Ba2AuSi (space group R3m, No. 160) | AM05 | enthalpy of formation -0.53 eV atom⁻¹
InTe (space group R-3m, No. 166) | RPA@r2SCAN | enthalpy of formation -0.41 eV atom⁻¹ [measured: InTe (I4/mcm): formation enthalpy = -0.373 eV/atom (298 K)]
CaZn2AlSi (space group Imm2, No. 44) | HSE06 | enthalpy of formation -0.32 eV atom⁻¹
BaSb2O6 (space group C2/m, No. 12) | r²SCAN | enthalpy of formation -1.93 eV atom⁻¹
ZrAuCl6 (space group P-1, No. 2) | rVV10 | enthalpy of formation -1.35 eV atom⁻¹
Cu2Sn3 (space group P-3m1) | r2SCAN-L | enthalpy of formation 0.16 eV atom⁻¹
Ta2Mo2GeSi (space group P4mm) | AM05 | enthalpy of formation -0.29 eV atom⁻¹
YZnGa2 (space group P4/mmm) | SevenNet-0 (machine-learned potential) | enthalpy of formation -0.48 eV atom⁻¹
RbNa2CuSe2 (space group I4mm, No. 107) | PBEsol | enthalpy of formation -0.80 eV atom⁻¹
BaCuBSe3 (space group C2/m, No. 12) | r2SCAN+D3(BJ)-ATM+SOC (remark: doubtful: it includes the strain energy of another functional's geometry) | enthalpy of formation -0.88 eV atom⁻¹
CaSiP2O8 (space group C2/m) | RPA@r2SCAN | enthalpy of formation -2.79 eV atom⁻¹
Sr2ScSbO6 (space group I4/m) | r2SCAN+rVV10 | enthalpy of formation -3.04 eV atom⁻¹
AuPAs (space group P3m1, No. 156) | HSE06 | enthalpy of formation 0.19 eV atom⁻¹
TiTaHfAl5 (space group P4/mmm, No. 123) | PET-OMat-S (machine-learned potential) | enthalpy of formation -0.33 eV atom⁻¹
Na7TaO6 (space group R3, No. 146) | OFR2 | enthalpy of formation -1.81 eV atom⁻¹
SrErAu2Ga2 (space group P-3m1, No. 164) | PBEsol | enthalpy of formation -0.76 eV atom⁻¹
TlGaSSe (space group R3m, No. 160) | rVV10 | enthalpy of formation -0.35 eV atom⁻¹
Cu2CdTiS4 (space group I-42m) | rSCAN (remark: doubtful: it includes the strain energy of another functional's geometry) | enthalpy of formation -0.88 eV atom⁻¹
CaAl2Se4 (space group Cccm) | BLYP | enthalpy of formation -1.33 eV atom⁻¹
Hf2TiSe5S (space group Cm, No. 8) | r2SCAN+D3(BJ) | enthalpy of formation -1.50 eV atom⁻¹
YCuAl5 (space group P4/mmm) | vdW-DF-cx (remark: doubtful: it includes the strain energy of another functional's geometry) | enthalpy of formation -0.29 eV atom⁻¹
Sr3Zn2P4 (space group C2/m, No. 12) | PBEsol | enthalpy of formation -0.89 eV atom⁻¹
BaMgNa2V2O8 (space group P-3, No. 147) | HSE06 | enthalpy of formation -2.64 eV atom⁻¹
Zn3CoN (space group P4/mmm, No. 123) | LDA (remark: doubtful: it includes the strain energy of another functional's geometry) | enthalpy of formation 0.18 eV atom⁻¹
Pb5C3Ge2 (space group I-4m2, No. 119) | PBEsol | enthalpy of formation 1.10 eV atom⁻¹
LaPdGa6 (space group P4/mmm) | HSE06 (remark: doubtful: it includes the strain energy of another functional's geometry) | enthalpy of formation -0.62 eV atom⁻¹
La2Al3Ge (space group P-6m2) | revTPSS (remark: doubtful: it includes the strain energy of another functional's geometry) | enthalpy of formation -0.59 eV atom⁻¹
La4SeS3At4 (space group Cm, No. 8) | r2SCAN+D3(BJ) | enthalpy of formation -2.24 eV atom⁻¹
NbNi (space group P4/mmm, No. 123) | r²SCAN | enthalpy of formation -0.13 eV atom⁻¹ [measured: NbNi (phase not stated): formation enthalpy = -45.2 kJ/mol]
GaSb (space group Pa-3) | HSE06 (remark: doubtful: it includes the strain energy of another functional's geometry) | enthalpy of formation -0.12 eV atom⁻¹ [measured: GaSb (F-43m): formation enthalpy = -41.8 kJ/mol (298 K)]
Au3VS3Se (space group R3m, No. 160) | HSE06 | enthalpy of formation -0.33 eV atom⁻¹
CaCd2As2 (space group P-3m1, No. 164) | LDA | enthalpy of formation -0.60 eV atom⁻¹